First-principles data

formula & space group & case & method & remark & result \\
\hline
Ta$_3$B$_4$ & Immm, #71 & - & LDA & - & DOS near E$_F$ (about ±0.4 eV) 0.274 states/eV per atom \\
NiPd$_2$Si$_4$ & C2/m, #12 & - & r2SCAN & - & density 6.229 g cm⁻³; mean nearest-neighbour distance 2.344 angstrom; cell parameter a 11.52 angstrom; unit-cell parameter b 3.552 angstrom; c 5.025 angstrom; β angle of the conventional unit cell 95.50 deg \\
Ca2Pd3 & P4/mbm & (100) surface, 10.5 Å film & r2SCAN & - & mean nearest-neighbour distance 2.758 angstrom; film thickness t from the outermost nuclear positions 9.278 angstrom; separation of the closest pair of atoms 2.636 angstrom \\
ScCoC$_2$ & P4/nmm, #129 & (100) face, 15.0 Å film & MS-B86bl & - & WF 3.70 eV \\
Ta3V3Rh2 & R32 & (10-10) surface, 6.0 Å film & optB88-vdW & doubtful: it includes the strain energy of another functional's geometry & γ$_{surf}$ 3.00 J m-2 \\
SnTeS$_4$ & Pmn2$_1$, #31 & In$_{\mathrm{Te}}$, 1 in 4 & r²SCAN+D3(BJ) & doubtful: the moment doesn't fit the electron count, so bands are partly filled on this k-mesh & total magnetic moment per cell 0.538 μB; maximum local spin moment 0.064 μB \\
Cu$_2$ZnSiSSe$_3$ & Cm, #8 & - & TM & doubtful: it includes the strain energy of another functional's geometry & heat of formation -0.36 eV/atom \\
Co$_6$PdNi & P3m1, #156 & (11$\bar{2}$0) face, 6.3 Å film & HSEsol & doubtful: the cells may be in different spin or electronic states, so their differences needn't come from the stated change & magnetization M 1.67 μ_B/atom \\